Simulation summary

α-cristobalite SiO2(101) with 4.9 single silanols per nm², N atom (in C4H12N, which has no bond to the surface; bonded to 2 H and 2 C; donating 2 H bonds to O) of reacted HNEt2 (turned into C4H12N (with H from the slab, with no bond to the surface)), coverage 0.61 per nm² by r2SCAN ΔSCF on r2SCAN+rVV10 geometries (remark: not checked against measurements; other products may be lower) -> core-level N 1s binding-energy shift (relative to N bonded to H and 2 C in gaseous HNEt2) 2.29 eV, initial-state part of the N 1s shift (relative to N bonded to H and 2 C in gaseous HNEt2) 3.18 eV, final-state (screening) part of the N 1s shift (relative to N bonded to H and 2 C in gaseous HNEt2) -0.89 eV
beta-silicon nitride, N_Si center, charge -1, atom: N with 2 N at 1.34 to 1.37 Å, part of the defect by HSE06 ΔSCF on r2SCAN geometries (remark: such values missed their lab check) -> ΔE_B(N 1s) relative to the perfect-crystal N site average 3.02 eV
fluorinated (-111) face of monoclinic-phase HfO2 carrying 18.3 fluorine atoms per square nanometer, N atom (bonded to 2 C, and to Hf of the surface) of intact adsorbed pyridine, surface coverage 0.76 nm⁻² by r2SCAN ΔSCF on r2SCAN+rVV10 geometries (remark: not checked against measurements; the surface is metastable, as it has a lower form; a bond of the surface opens) -> core-level N 1s binding-energy shift (relative to N bonded to 2 C in gaseous pyridine) 1.46 eV, initial-state part of the N 1s shift (relative to N bonded to 2 C in gaseous pyridine) 2.90 eV, final-state (screening) part of the N 1s shift (relative to N bonded to 2 C in gaseous pyridine) -1.44 eV
Ru(0001) with 1 ML of H in fcc sites, N atom (bonded to O, and to 3 Ru of the surface) of intact adsorbed NO, surface coverage 0.99 nm⁻² by RPBE ΔSCF on r2SCAN+rVV10 geometries (remark: not checked against measurements; a bond of the surface opens) -> N 1s BE shift from N with 3 bonded H neighbors in NH3 vapor (WF of the adsorbate-free surface added) -0.76 eV
Si(100)-(2×1), with one Cl on each dimer atom, N atom (bonded to 2 C, and to Si of the surface) of intact adsorbed imidazole, coverage 0.85 per nm² by r2SCAN ΔSCF on r2SCAN+rVV10 geometries (remark: not checked against measurements; a bond of the surface opens) -> core-level N 1s binding-energy shift (relative to N bonded to 2 C in gaseous imidazole) 1.98 eV, initial-state part of the N 1s shift (relative to N bonded to 2 C in gaseous imidazole) 4.17 eV, final-state (screening) part of the N 1s shift (relative to N bonded to 2 C in gaseous imidazole) -2.19 eV
clean RuAl(110), N atom (bonded to H and 2 C, and to Ru of the surface) of intact adsorbed HNEt2, surface coverage 1.00 nm⁻² by RPBE ΔSCF on r2SCAN+rVV10 geometries (remark: not checked against measurements) -> core-level N 1s binding-energy shift (relative to N bonded to H and 2 C in gaseous HNEt2, after adding the adsorbate-free surface's work function) 0.25 eV
fully oxygen-covered TiN(111), with the O adatoms extending the N sublattice and a third of them carrying H, N atom (bonded to 2 H, and to Ti of the surface) of intact adsorbed NH2, surface coverage 1.08 nm⁻² by r2SCAN ΔSCF on r2SCAN+rVV10 geometries (remark: not checked against measurements; an idealized termination; at best metastable, as a reacted form is lower; a bond of the surface opens; the hole is probably overscreened in this small cell) -> N 1s BE shift from N with 3 bonded H neighbors in NH3 vapor (WF of the adsorbate-free surface added) -3.11 eV, screening contribution to the N 1s binding energy shift with respect to N bound to 3 H in gaseous NH3, with the work function of the adsorbate-free surface added -3.66 eV
bare AlN(10-10), N atom (in C2H6N; bonded to 2 C, and to Al of the surface) of the adsorbed product of the step SiMe3(NMe2) → SiMe3* + NMe2*, coverage 1.08 per nm² by PBEsol ΔSCF on r2SCAN+rVV10 geometries (remark: not checked against measurements; the product may have lower forms) -> N 1s CLS (reference: N bonded to 2 C and 1 Si in gaseous TMSDMA) -1.52 eV